NbI3Cl in C2/m by TASK -> TASK-calculated energy separation between the lowest direct gap and the fundamental gap 0.05 eV
ZnBeTe2 in I-42d by r²SCANh -> calculated lowest direct bandgap 2.96 eV, calculated energy gap including spin-orbit interaction 2.58 eV, ρ 5.39 g/cm³, energy relative to competing phases 8 meV atom⁻¹
Cr₂Ga in I4/mmm by r²SCAN, with independent particles -> k_film(248 nm) 2.40, film refractive index at 248 nm 2.05
LiSr₃Tl in Pmmn by r²SCAN+rVV10 -> ρ 4.01 g/cm³, energy relative to competing phases 43 meV atom⁻¹, cohesive energy 2.18 eV atom⁻¹, D(EF) 0.65 per eV per atom
BaCo₃(P₂O₇)₂ in P2₁/c by r²SCAN+U -> bulk modulus 92 GPa
ZnBeSe2 in I-42d, temperature: 300, mass of: Be, mass: 65.4 by Boltzmann equation in the hybrid HSE06, with Be's mass set to 65.4 -> wave-like tunneling fraction of κL at 300 K from the HSE06 Boltzmann transport equation with one element's atomic mass altered 1.29 %, four-phonon scattering fraction for heat-carrying phonons at 300 K (BTE, HSE06, one element's mass changed) 9.3 %, median mean free path for heat conduction at 300 K from the phonon Boltzmann equation with HSE06 and a modified mass for one element 130.3 nm, κL along a at 300 K (HSE06 BTE, one element's mass changed) 18.61 W/m-K, κph,b (300 K, HSE06 BTE, modified mass for one atomic species) 18.61 W/m-K, lattice thermal conductivity along the c axis at 300 K (BTE, HSE06) with the atomic mass of one element altered 17.78 W/m-K
Ca₃Sn in Pm3̄m by r²SCAN, from the Fermi surface -> directionally averaged Drude plasma energy 0.61 eV
As₂S₅ in Fdd2 by phonons at Γ and the response to a field (r²SCAN+rVV10) -> static dielectric constant used in AMSET 7.7, effective polar phonon frequency in energy units 19 meV
Ba₂MgCoCr₂F₁₄ in C2/c by r²SCAN+U (remark: the magnetic order is undecided) -> site magnetic moment (max.) 2.64 Bohr magnetons, volume magnetization μ0M 0.00 T, lowest energy among non-FM spin configurations, referenced to FM -5 meV per magnetic atom
Ir₃Sn₇ in Im3̄m by PBEsol -> ρ 11.32 g/cm³, energy relative to competing phases -16 meV atom⁻¹, D(EF) 0.13 per eV per atom
L12 FePd3 in Pm-3m, (111) surface by r2SCAN -> specific surface energy 1.6 J m⁻²
Zr₂RuGa₃(112̄) in Cm by r2SCAN -> specific surface energy 1.4 J m⁻²